Calculated properties

Q: What does rev-vdW-DF2 on r2SCAN+rVV10 geometries give for the reaction Si-O + NH3 → Si-NH2 + H-O of one molecule with one Si-O bond in glassy Hf2Si2O5N2 (at one 1.59 Å bond picked as typical, with the attacked Si bonded to 4 O, and the leaving O to 1 Si and 1 Hf at an angle of 129° to the bond) (remark: the same calculation in r2SCAN+rVV10 missed its lab check on reaction energies; a learned potential made the glass; other bonds change too; the search is unsure in glasses with a metal)?
A: The reaction energy (from the free gas and the empty glass, negative if favourable) is 0.92 eV.

Task: estimate the DFT (PBEsol) result for polar orthorhombic (Pca21) HfO2 with La on 3.12% of the cation sites and V on 3.12% of the cation sites (stress-free, one quasi-random Hf30LaVO64 cell, uniform polarization reversal with the polar and spacer layers swapping roles) (remark: not checked against measurements; another path to the same state is lower).
Answer: switching barrier 64.2 meV per formula unit

Q: What does transition-state theory on HSE06-D3(BJ)//r2SCAN+rVV10 give for the reaction ZnEt2 → ZnEt* + Et* (dissociative adsorption) on monolayer MoS2, with one top S in 16 missing (1.40 nm² cell) (remark: r2SCAN+rVV10 missed its lab check on barriers)?
A: The log10 of the rate constant of crossing the barrier in s⁻¹ (from the adsorbed state, 100 °C) is 1.0, the log10 of the rate constant of crossing the barrier in s⁻¹ (from the adsorbed state, 200 °C) is 3.5, the log10 of the rate constant of crossing the barrier in s⁻¹ (from the adsorbed state, 300 °C) is 5.1 and the log10 of the rate constant of crossing the barrier in s⁻¹ (from the adsorbed state, 400 °C) is 6.3.

Task: estimate the DFT (r2SCAN) result for Au at the Al position in w-AlN (net spin 2 μB at charge 0 and 1 μB at charge -1) (remark: from an extrapolated curve; such barriers missed their lab check, and real ones can be far lower).
Answer: classical capture barrier from the configuration-coordinate curves (hole capture at charge -1) 0.66 eV